Simulation summary

When TaGa₂O₃ (space group P2) is calculated with r2SCAN meta-GGA, the net moment is 0.0 μB per atom.
We ran r2SCAN meta-GGA on V3Ni20B6 (space group Fm-3m) (remark: the magnetic order is undecided) and found that its net moment is 0.0 μB per atom.